First-principles data

## ordered Sn$_{0.5}$Ge$_{0.5}$Te (No. 6)
r²SCAN+rVV10 results
elongation of the equilibrium crystal habit: 1.07

## Ni$_2$TiAl (1 1 0) (No. 225), non-spin-polarized
DFT (r2SCAN) results
work function Φ: 4.32 eV

## CsCl-type FeCo (1 1 0)
RPBE results
γ$_{surf}$: 2.08 J m⁻²

## InTe (R3m), (11-20) surface
r²SCAN+rVV10 results
γ$_{surf}$: 0.62 J m⁻²

## Sc$_3$CS$_2$ (No. 71)
DFT (r2SCAN) results
ΔH$_f$: -1.74 eV atom⁻¹

## Bi$_7$VSb$_{24}$S$_{48}$ (No. 8)
r²SCAN+rVV10 results
theoretical band-gap energy: 0.59 eV

## Bi$_2$AsTe (01$\bar{1}$5) (No. 166)
r²SCAN+rVV10 results
γ$_{surf}$: 0.36 J m⁻²

## rhombohedral tetraaluminium tricarbide (0001)
band alignment in G0W0 (on r²SCAN's bands) results
G0W0 ionization potential of the most stable surface: 4.99 eV
G0W0 electron affinity: 2.59 eV

## SrY$_2$Se$_4$ (No. 62)
DFT (r2SCAN) results
ΔH$_f$: -2.27 eV atom⁻¹

## Pd$_4$Au$_3$Sn (No. 139)
DFT (r2SCAN) results
volume per atom: 16.5 Å³/atom

## BiSb$_3$Te$_6$ (No. 166)
r²SCAN+D4 results
exfoliation energy normalised by in-plane area: 16.3 meV/Å^2

## Li$_2$NiSnO$_4$ (No. 10), neutral O monovacancy ($\mathrm{V_{O}}$)
r²SCAN+U results
vacancy-induced Δμ$_{tot}$: 0.00 μ_B

## Ag$_2$In$_2$GeS$_6$ (No. 9)
DFT (r2SCAN) results
density ρ: 4.54 g/cm^3
decomposition energy ΔE$_d$ (compound minus competing phases): 0 meV/atom
cohesive energy E$_c$: 3.45 eV atom⁻¹
observed: density 4.6604 g/cm³ (monoclinic, calculated from X-ray cell, X-ray diffraction)

## Hf$_5$NiSn$_3$ (11$\bar{2}$2) (No. 193), non-spin-polarized
DFT-PBEsol results
γ$_{surf}$: 1.69 J m⁻²

## Ti$_{40}$Si$_{32}$B (No. 3), non-spin-polarized
DFT (r2SCAN) results
volume per atom: 14.9 Å³/atom

## chalcopyrite-type zinc germanium diphosphide
hybrid DFT (HSE06) results
theoretical direct gap E$_g$^dir: 2.02 eV
observed: smallest direct gap 2.37 eV (chalcopyrite, 300 K, A transition, pseudodirect material)